DFT results

OH-terminated m-ZrO2(-111) (4.5 bridging OH nm⁻²), surface Zr atom (bonded to 6 O, and to Cl of the adsorbate; 1.6 Å below the adsorbate-free surface's top heavy atom; one of 2 alike) beside intact adsorbed HfCl4, coverage = 0.75/nm2; r2SCAN+rVV10 (remark: a bond of the surface opens); minimum Zr–O bond length: 2.03 angstrom; largest bonded Zr–O distance: 2.30 angstrom; zirconium–chlorine bond distance to the adsorbate: 2.90 angstrom